Q: What does r²SCAN+rVV10 give for Y+Ta co-substituted ZrO$_2$ with the tetragonal P42/nmc structure (cation-site fractions: 6.25% Y, 6.25% Ta) (lattice-matched to the polar phase's (001) plane under 0% biaxial strain, own minimum-energy orientation, cation disorder from a single Zr$_{28}$Y$_2$Ta$_2$O$_{64}$ SQS)?
A: The mean Bader net atomic charge on yttrium is 2.27 e, the mean Bader net atomic charge on zirconium is 2.69 e, the mean Bader net atomic charge on tantalum is 3.01 e and the mean Bader net atomic charge on oxygen is -1.34 e.